DFT results

Within r2SCAN meta-GGA, silver on the copper site (site 3 of 4) in monoclinic Cu8Y3Mg (Cm, no. 8) (on 1 of 24 sublattice sites) is found to have a substitution energy E_sub of 0.1 eV.

B substituting for C in Hf3AlCN (P-3m1) (1 in 8) was studied in MACE-MPA-0 (machine-learned potential), where its substitution energy E_sub equals 1.4 eV.

Tellurium on the arsenic site in rhombohedral Co3AsO8 (R-3m, no. 166) (on 1 of 4 sublattice sites) was studied in r²SCAN+rVV10, where its substitution energy E_sub equals 0.5 eV.

Tellurium on the sulfur site (site 2 of 5) in triclinic Sn3Ge2S5Se5 (P1, no. 1) (on 1 of 10 sublattice sites) was studied in r²SCAN+D3(BJ), where its substitution energy E_sub equals 0.8 eV.